DFT results

Nb4AlC2As (space group No. 187) was studied in r²SCAN, where its theoretical band gap equals 0.00 eV.